{"formula": "CdCr2S4 thiospinel", "case": "transition: Curie", "xc": "r²SCAN+rVV10 fit to orders", "Curie-Weiss temperature from energy mapping [K]": 238, "magnon bandwidth from energy mapping [meV]": 65, "spin-wave stiffness constant from a fit to the energies of magnetic configurations [meV Å²]": 40, "expt.": "Curie-Weiss temperature 152 K (spinel)"}
{"formula": "NbReGa8", "sg": "Pm-3m, No. 221", "xc": "r²SCAN", "incompressibility [GPa]": 97}
{"formula": "LaEu2Be2Si4", "sg": "Amm2, No. 38", "xc": "r²SCAN", "cell volume per atom [Å³ per atom]": 20.2}
{"formula": "BiCdF6", "sg": "R-3, No. 148", "xc": "r²SCAN", "enthalpy of formation [eV per atom]": -2.26}
{"formula": "Ra3BaO4", "sg": "P63/mmc, No. 194", "xc": "r²SCAN", "total magnetic moment per atom [μ_B/atom]": 0.00}
{"formula": "K2TlBi", "sg": "Fm-3m, No. 225", "xc": "GGA-PBE", "total magnetic moment per atom [μ_B/atom]": 0.00}
{"formula": "CaHfF6", "sg": "P3, No. 143", "xc": "HSE06", "calculated band-gap energy [eV]": 8.94}
{"formula": "CoMn2Cr2O8", "sg": "Imm2, No. 44", "case": "transition: Curie", "xc": "r²SCAN fit to orders", "Curie-Weiss temperature from energy mapping [K]": -206}
{"formula": "HfMn2Ge2", "sg": "I4/mmm, No. 139", "xc": "r²SCAN", "maximum local moment m_max [μB]": 2.61, "volume magnetization μ0M [T]": 0.74, "absolute spin polarisation at the Fermi level [%]": 6, "energy of the lowest non-ferromagnetic order relative to the ferromagnetic state [meV per magnetic atom]": 34}
{"formula": "KBeGaAs2", "sg": "I-4m2", "xc": "r²SCAN+rVV10", "Debye average elastic wave velocity (vm) [km/s]": 2.39, "fastest elastic wave speed in any crystal direction [km/s]": 5.35, "minimum sound velocity over all directions [km/s]": 1.74, "Zac (polycrystalline) [MRayl]": 16.7, "minimum lattice thermal conductivity at 300 K (Cahill model) [W/(m K)]": 0.58}
{"formula": "Li4Mo3O11", "sg": "C2, No. 5", "case": "spin-paired calculation", "xc": "r²SCAN", "elastic shear modulus [GPa]": 9, "Young's modulus of elasticity [GPa]": 22}
{"formula": "Na8Sr3MgNi4F24", "sg": "P1, No. 1", "xc": "r²SCAN", "calculated Eg (Na fully extracted) [eV]": 0.00}
{"formula": "Ca3CdS4", "sg": "Pm-3m, No. 221", "xc": "HSE06", "calculated band-gap energy [eV]": 1.18}
{"formula": "U2V", "sg": "P6/mmm", "xc": "r²SCAN", "total magnetic moment per atom [μ_B/atom]": 0.00}
{"formula": "Ba6PtI10", "sg": "P-1, No. 2", "xc": "r²SCAN+rVV10", "cell volume per atom [Å³ per atom]": 46.3}
{"formula": "Sc3Fe2Si3", "sg": "Cmcm", "xc": "r²SCAN", "cell volume per atom [Å³ per atom]": 16.0}
{"formula": "MnFeF6", "sg": "P-421m, No. 113", "xc": "r²SCAN+U", "enthalpy of formation [eV per atom]": -2.67}
{"formula": "Ba2FeO3", "sg": "P21/c, No. 14", "xc": "r²SCAN+U", "calculated Eg^dir [eV]": 2.95}
{"formula": "K2Ti2O3S2", "sg": "C2/m, No. 12", "xc": "HSE06", "calculated Eg^dir [eV]": 3.18}
{"formula": "AgCuF4", "sg": "P21/c, No. 14", "xc": "r²SCAN", "total magnetic moment per atom [μ_B/atom]": 0.00}
{"formula": "Sr2FeO2(BO3)", "sg": "Pnma, No. 62", "xc": "r²SCAN", "total magnetic moment per atom [μ_B/atom]": 0.00}
{"formula": "PdPtCuZn", "sg": "P4/mmm, No. 123", "xc": "r²SCAN", "mass density [g cm⁻³]": 13.14, "formation energy with respect to competing phases [meV per atom]": 3, "cohesive energy of the solid [eV per atom]": 4.20, "density of states at the Fermi level [per eV per atom]": 0.17}
{"formula": "Cs2CdF4", "sg": "I4/mmm, No. 139", "xc": "r²SCAN+rVV10", "calculated band-gap energy [eV]": 4.84}
{"formula": "AgMoO2F4", "sg": "P-1, No. 2", "xc": "r²SCAN+U", "maximum local moment m_max [μB]": 0.51, "volume magnetization μ0M [T]": 0.00, "energy of the lowest non-ferromagnetic order relative to the ferromagnetic state [meV per magnetic atom]": -39}
{"formula": "Ca2YH7", "sg": "Imm2", "xc": "r²SCANh", "total magnetic moment per atom [μ_B/atom]": 0.00}
{"formula": "Na2CdIrO4", "sg": "C2/m, No. 12", "xc": "r²SCAN", "total magnetic moment per atom [μ_B/atom]": 0.12}
{"formula": "Y4CAsS2", "sg": "I4/mmm, No. 139", "xc": "r²SCAN", "incompressibility [GPa]": 97}
{"formula": "CdGa2GeN4", "sg": "Pmn21, No. 31", "xc": "r²SCANh", "enthalpy of formation [eV per atom]": -0.37}
{"formula": "CuCl", "sg": "P-43m, No. 215", "xc": "r²SCAN+rVV10", "total magnetic moment per atom [μ_B/atom]": 0.00}
{"formula": "Ba3P14", "sg": "C2, No. 5", "xc": "HSE06", "calculated band-gap energy [eV]": 2.13}
{"formula": "NdTmS3", "sg": "P21/m, No. 11", "xc": "r²SCAN+rVV10", "remark": "4f moments left out", "total magnetic moment per atom [μ_B/atom]": 0.00}
{"formula": "Hf2TaOs5Ga2", "sg": "R-3m", "xc": "r²SCAN", "cell volume per atom [Å³ per atom]": 15.6}